First-principles data

Task: estimate the r2SCAN meta-GGA result for PbSn2As2 [R-3m].
Answer: spin polarisation of the current, negative for the minority spin 0.00 %, lowest plasma frequency of any direction 4.04 eV, highest plasma frequency of any direction 5.02 eV, resistivity times mean free path 24.0 10⁻¹⁶ Ω m², resistivity times mean free path, along the best axis 19.5 10⁻¹⁶ Ω m² and resistivity times mean free path, along the worst axis 27.2 10⁻¹⁶ Ω m²

Q: What does r2SCAN meta-GGA give for Ru2CuAl3 [Cmmm]?
A: The spin polarisation of the current, negative for the minority spin is 0.00 %, the lowest plasma frequency of any direction is 4.13 eV, the highest plasma frequency of any direction is 4.84 eV, the resistivity times mean free path is 16.3 10⁻¹⁶ Ω m², the resistivity times mean free path, along the best axis is 15.0 10⁻¹⁶ Ω m² and the resistivity times mean free path, along the worst axis is 19.7 10⁻¹⁶ Ω m².

Q: What does r²SCAN+rVV10 give for Cd3Sn [Pm-3m]?
A: The spin polarisation of the current, negative for the minority spin is 0.00 %, the root-mean-square Fermi velocity is 13.88 10⁵ m/s, the lowest plasma frequency of any direction is 9.49 eV, the resistivity times mean free path is 8.0 10⁻¹⁶ Ω m², the resistivity times mean free path, along the best axis is 8.0 10⁻¹⁶ Ω m² and the resistivity times mean free path, along the worst axis is 8.0 10⁻¹⁶ Ω m².

Task: estimate the r²SCAN+rVV10 result for HgCd2Zn2 [R-3m].
Answer: spin polarisation of the current, negative for the minority spin 0.00 %, root-mean-square Fermi velocity 13.05 10⁵ m/s, lowest plasma frequency of any direction 8.44 eV, resistivity times mean free path 9.6 10⁻¹⁶ Ω m², resistivity times mean free path, along the best axis 9.5 10⁻¹⁶ Ω m² and resistivity times mean free path, along the worst axis 9.9 10⁻¹⁶ Ω m²

Task: estimate the r²SCAN+rVV10 result for BiSnSe2 [R-3m].
Answer: spin polarisation of the current, negative for the minority spin 0.00 %, root-mean-square Fermi velocity 9.40 10⁵ m/s, lowest plasma frequency of any direction 4.51 eV, resistivity times mean free path 13.2 10⁻¹⁶ Ω m², resistivity times mean free path, along the best axis 11.0 10⁻¹⁶ Ω m² and resistivity times mean free path, along the worst axis 21.9 10⁻¹⁶ Ω m²

Task: estimate the r2SCAN meta-GGA result for Cu6AgZn6 [I4/mmm].
Answer: spin polarisation of the current, negative for the minority spin 0.00 %, lowest plasma frequency of any direction 7.74 eV, highest plasma frequency of any direction 8.90 eV, resistivity times mean free path 8.5 10⁻¹⁶ Ω m², resistivity times mean free path, along the best axis 7.7 10⁻¹⁶ Ω m² and resistivity times mean free path, along the worst axis 10.6 10⁻¹⁶ Ω m²

Q: What does r2SCAN meta-GGA give for InSn2Se4 [R-3m]?
A: The spin polarisation of the current, negative for the minority spin is 0.00 %, the lowest plasma frequency of any direction is 2.70 eV, the highest plasma frequency of any direction is 3.30 eV, the resistivity times mean free path is 28.1 10⁻¹⁶ Ω m², the resistivity times mean free path, along the best axis is 25.3 10⁻¹⁶ Ω m² and the resistivity times mean free path, along the worst axis is 36.3 10⁻¹⁶ Ω m².

Q: What does r²SCAN+D4 give for Bi3Sb4 [R-3m]?
A: The spin polarisation of the current, negative for the minority spin is 0.00 %, the root-mean-square Fermi velocity is 15.40 10⁵ m/s, the plasma frequency along a is 10.11 eV, the plasma frequency along b is 10.11 eV, the plasma frequency along c is 9.79 eV and the lowest plasma frequency of any direction is 9.79 eV.

Q: What does r2SCAN meta-GGA give for Mo2MnB2 [P4/mbm]?
A: The spin polarisation of the current, negative for the minority spin is 0.00 %, the lowest plasma frequency of any direction is 3.09 eV, the highest plasma frequency of any direction is 3.30 eV, the resistivity times mean free path is 19.0 10⁻¹⁶ Ω m², the resistivity times mean free path, along the best axis is 17.9 10⁻¹⁶ Ω m² and the resistivity times mean free path, along the worst axis is 19.6 10⁻¹⁶ Ω m².

Q: What does r2SCAN meta-GGA give for Pr4OsTl [F-43m]?
A: The spin polarisation of the current, negative for the minority spin is 0.00 %, the lowest plasma frequency of any direction is 1.72 eV, the highest plasma frequency of any direction is 1.72 eV, the resistivity times mean free path is 43.3 10⁻¹⁶ Ω m², the resistivity times mean free path, along the best axis is 43.3 10⁻¹⁶ Ω m² and the resistivity times mean free path, along the worst axis is 43.3 10⁻¹⁶ Ω m².

Q: What does r2SCAN meta-GGA give for PaOsGe [Pnma]?
A: The spin polarisation of the current, negative for the minority spin is 0.00 %, the lowest plasma frequency of any direction is 1.66 eV, the highest plasma frequency of any direction is 2.09 eV, the resistivity times mean free path is 30.9 10⁻¹⁶ Ω m², the resistivity times mean free path, along the best axis is 26.9 10⁻¹⁶ Ω m² and the resistivity times mean free path, along the worst axis is 38.0 10⁻¹⁶ Ω m².

Q: What does r²SCAN+rVV10 give for Ag3CdIn4 [P1]?
A: The spin polarisation of the current, negative for the minority spin is 0.00 %, the root-mean-square Fermi velocity is 9.61 10⁵ m/s, the lowest plasma frequency of any direction is 5.08 eV, the resistivity times mean free path is 15.4 10⁻¹⁶ Ω m², the resistivity times mean free path, along the best axis is 13.1 10⁻¹⁶ Ω m² and the resistivity times mean free path, along the worst axis is 19.4 10⁻¹⁶ Ω m².

Task: estimate the r2SCAN meta-GGA result for LaMg2Pd [Cmcm].
Answer: spin polarisation of the current, negative for the minority spin 0.00 %, lowest plasma frequency of any direction 2.00 eV, highest plasma frequency of any direction 4.05 eV, resistivity times mean free path 22.1 10⁻¹⁶ Ω m², resistivity times mean free path, along the best axis 14.5 10⁻¹⁶ Ω m² and resistivity times mean free path, along the worst axis 44.3 10⁻¹⁶ Ω m²

Task: estimate the r2SCAN meta-GGA result for Sc4Mo3 [R-3].
Answer: spin polarisation of the current, negative for the minority spin 0.00 %, lowest plasma frequency of any direction 1.48 eV, highest plasma frequency of any direction 1.72 eV, resistivity times mean free path 35.4 10⁻¹⁶ Ω m², resistivity times mean free path, along the best axis 30.8 10⁻¹⁶ Ω m² and resistivity times mean free path, along the worst axis 38.2 10⁻¹⁶ Ω m²

Task: estimate the r²SCAN+rVV10 result for LiSb2S4 [Fd-3m].
Answer: spin polarisation of the current, negative for the minority spin 0.00 %, root-mean-square Fermi velocity 2.33 10⁵ m/s, lowest plasma frequency of any direction 2.34 eV, resistivity times mean free path 22.7 10⁻¹⁶ Ω m², resistivity times mean free path, along the best axis 22.7 10⁻¹⁶ Ω m² and resistivity times mean free path, along the worst axis 22.7 10⁻¹⁶ Ω m²

Q: What does r2SCAN meta-GGA give for C54 TiSi2 [Fddd]?
A: The spin polarisation of the current, negative for the minority spin is 0.00 %, the lowest plasma frequency of any direction is 5.12 eV, the highest plasma frequency of any direction is 5.46 eV, the resistivity times mean free path is 12.1 10⁻¹⁶ Ω m², the resistivity times mean free path, along the best axis is 10.7 10⁻¹⁶ Ω m² and the resistivity times mean free path, along the worst axis is 13.8 10⁻¹⁶ Ω m².

Q: What does r2SCAN meta-GGA give for Hf2AuC [P6_3/mmc]?
A: The spin polarisation of the current, negative for the minority spin is 0.00 %, the lowest plasma frequency of any direction is 3.50 eV, the highest plasma frequency of any direction is 4.20 eV, the resistivity times mean free path is 12.2 10⁻¹⁶ Ω m², the resistivity times mean free path, along the best axis is 11.1 10⁻¹⁶ Ω m² and the resistivity times mean free path, along the worst axis is 15.0 10⁻¹⁶ Ω m².

Q: What does r2SCAN meta-GGA give for Ba2YCu [Cmcm]?
A: The spin polarisation of the current, negative for the minority spin is 0.00 %, the lowest plasma frequency of any direction is 0.61 eV, the highest plasma frequency of any direction is 2.03 eV, the resistivity times mean free path is 44.7 10⁻¹⁶ Ω m², the resistivity times mean free path, along the best axis is 29.6 10⁻¹⁶ Ω m² and the resistivity times mean free path, along the worst axis is 268.4 10⁻¹⁶ Ω m².

Q: What does r²SCAN+rVV10 give for Sc5Os2In4 [Pbam]?
A: The spin polarisation of the current, negative for the minority spin is 0.00 %, the root-mean-square Fermi velocity is 3.94 10⁵ m/s, the lowest plasma frequency of any direction is 2.13 eV, the resistivity times mean free path is 20.0 10⁻¹⁶ Ω m², the resistivity times mean free path, along the best axis is 12.4 10⁻¹⁶ Ω m² and the resistivity times mean free path, along the worst axis is 37.9 10⁻¹⁶ Ω m².

Task: estimate the r²SCAN+rVV10 result for Tl2Sb3AsO12 [P312].
Answer: spin polarisation of the current, negative for the minority spin 0.00 %, root-mean-square Fermi velocity 3.56 10⁵ m/s, lowest plasma frequency of any direction 2.25 eV, resistivity times mean free path 29.4 10⁻¹⁶ Ω m², resistivity times mean free path, along the best axis 21.6 10⁻¹⁶ Ω m² and resistivity times mean free path, along the worst axis 35.8 10⁻¹⁶ Ω m²

Q: What does r²SCAN+rVV10 give for Sc4Se3S2 [R-3m]?
A: The spin polarisation of the current, negative for the minority spin is 0.00 %, the root-mean-square Fermi velocity is 3.35 10⁵ m/s, the lowest plasma frequency of any direction is 1.03 eV, the resistivity times mean free path is 35.8 10⁻¹⁶ Ω m², the resistivity times mean free path, along the best axis is 26.5 10⁻¹⁶ Ω m² and the resistivity times mean free path, along the worst axis is 117.5 10⁻¹⁶ Ω m².

Task: estimate the r2SCAN meta-GGA result for Po2Te [P-3m1].
Answer: spin polarisation of the current, negative for the minority spin 0.00 %, lowest plasma frequency of any direction 7.22 eV, highest plasma frequency of any direction 7.58 eV, resistivity times mean free path 12.3 10⁻¹⁶ Ω m², resistivity times mean free path, along the best axis 11.4 10⁻¹⁶ Ω m² and resistivity times mean free path, along the worst axis 12.8 10⁻¹⁶ Ω m²

Task: estimate the r²SCAN+rVV10 result for TlAs2O6 [P-31m].
Answer: spin polarisation of the current, negative for the minority spin 0.00 %, root-mean-square Fermi velocity 4.04 10⁵ m/s, lowest plasma frequency of any direction 2.42 eV, resistivity times mean free path 25.6 10⁻¹⁶ Ω m², resistivity times mean free path, along the best axis 17.6 10⁻¹⁶ Ω m² and resistivity times mean free path, along the worst axis 33.0 10⁻¹⁶ Ω m²

Task: estimate the r2SCAN meta-GGA result for Ag3Au2In [R32].
Answer: spin polarisation of the current, negative for the minority spin 0.00 %, lowest plasma frequency of any direction 7.41 eV, highest plasma frequency of any direction 7.77 eV, resistivity times mean free path 10.7 10⁻¹⁶ Ω m², resistivity times mean free path, along the best axis 10.6 10⁻¹⁶ Ω m² and resistivity times mean free path, along the worst axis 10.9 10⁻¹⁶ Ω m²

Q: What does r²SCAN+rVV10 give for Ba2ZnSbO6 [Fm-3m]?
A: The spin polarisation of the current, negative for the minority spin is -100 %, the root-mean-square Fermi velocity is 1.79 10⁵ m/s, the lowest plasma frequency of any direction is 2.01 eV, the resistivity times mean free path is 23.0 10⁻¹⁶ Ω m², the resistivity times mean free path, along the best axis is 23.0 10⁻¹⁶ Ω m² and the resistivity times mean free path, along the worst axis is 23.0 10⁻¹⁶ Ω m².

Q: What does r2SCAN meta-GGA give for SrHfZr2N4 [R-3m]?
A: The spin polarisation of the current, negative for the minority spin is 0.00 %, the lowest plasma frequency of any direction is 4.44 eV, the highest plasma frequency of any direction is 4.80 eV, the resistivity times mean free path is 17.4 10⁻¹⁶ Ω m², the resistivity times mean free path, along the best axis is 15.9 10⁻¹⁶ Ω m² and the resistivity times mean free path, along the worst axis is 21.5 10⁻¹⁶ Ω m².

Task: estimate the r2SCAN meta-GGA result for Lu3As2Se [Immm].
Answer: spin polarisation of the current, negative for the minority spin 0.00 %, lowest plasma frequency of any direction 4.21 eV, highest plasma frequency of any direction 4.67 eV, resistivity times mean free path 21.6 10⁻¹⁶ Ω m², resistivity times mean free path, along the best axis 20.2 10⁻¹⁶ Ω m² and resistivity times mean free path, along the worst axis 24.1 10⁻¹⁶ Ω m²

Task: estimate the r2SCAN meta-GGA result for HgCd3 [Pm-3m].
Answer: spin polarisation of the current, negative for the minority spin 0.00 %, lowest plasma frequency of any direction 9.15 eV, highest plasma frequency of any direction 9.15 eV, resistivity times mean free path 8.7 10⁻¹⁶ Ω m², resistivity times mean free path, along the best axis 8.7 10⁻¹⁶ Ω m² and resistivity times mean free path, along the worst axis 8.7 10⁻¹⁶ Ω m²

Q: What does r2SCAN meta-GGA give for MgAu4Cd3 [Im-3m]?
A: The spin polarisation of the current, negative for the minority spin is 0.00 %, the lowest plasma frequency of any direction is 8.54 eV, the highest plasma frequency of any direction is 8.54 eV, the resistivity times mean free path is 10.0 10⁻¹⁶ Ω m², the resistivity times mean free path, along the best axis is 10.0 10⁻¹⁶ Ω m² and the resistivity times mean free path, along the worst axis is 10.0 10⁻¹⁶ Ω m².

Task: estimate the r2SCAN meta-GGA result for Ba2Hg3S2 [P4/nmm].
Answer: spin polarisation of the current, negative for the minority spin 0.00 %, lowest plasma frequency of any direction 0.26 eV, highest plasma frequency of any direction 2.47 eV, resistivity times mean free path 86.7 10⁻¹⁶ Ω m², resistivity times mean free path, along the best axis 58.5 10⁻¹⁶ Ω m² and root-mean-square Fermi velocity 6.88 10⁵ m/s

Q: What does r²SCAN+rVV10 give for MgHf3S6 [I41/amd]?
A: The spin polarisation of the current, negative for the minority spin is 0.00 %, the root-mean-square Fermi velocity is 3.10 10⁵ m/s, the lowest plasma frequency of any direction is 2.34 eV, the resistivity times mean free path is 30.1 10⁻¹⁶ Ω m², the resistivity times mean free path, along the best axis is 29.5 10⁻¹⁶ Ω m² and the resistivity times mean free path, along the worst axis is 31.3 10⁻¹⁶ Ω m².

Q: What does r2SCAN meta-GGA give for Sc3SeS3 [Cm]?
A: The spin polarisation of the current, negative for the minority spin is 0.00 %, the lowest plasma frequency of any direction is 0.89 eV, the highest plasma frequency of any direction is 2.82 eV, the resistivity times mean free path is 36.5 10⁻¹⁶ Ω m², the resistivity times mean free path, along the best axis is 20.1 10⁻¹⁶ Ω m² and the resistivity times mean free path, along the worst axis is 169.3 10⁻¹⁶ Ω m².